DFT results

We ran r2SCAN meta-GGA on WV2Ti (space group P4/mmm) and found that its electric field gradient (EFG) Vzz at titanium nuclei is 0.42 ×10²¹ V/m², its Ti quadrupolar asymmetry parameter ηQ is 0.00, its Ti quadrupolar coupling magnitude is 2.53 MHz, its position of the highest-frequency peak in the titanium NQR spectrum is 0.542 MHz, its electric field gradient (EFG) Vzz at vanadium nuclei is -3.31 ×10²¹ V/m² and its V quadrupolar asymmetry parameter ηQ is 0.88.

When K6Na3GaSb4 (space group P63/mmc) is calculated with r²SCAN+rVV10, the electric field gradient (EFG) Vzz at potassium nuclei is 1.50 ×10²¹ V/m², the K quadrupolar asymmetry parameter ηQ is 0.06, the K quadrupolar coupling magnitude is 2.19 MHz, the position of the highest-frequency peak in the potassium NQR spectrum is 1.09 MHz, the electric field gradient (EFG) Vzz at sodium nuclei is -0.39 ×10²¹ V/m² and the Na quadrupolar asymmetry parameter ηQ is 0.96.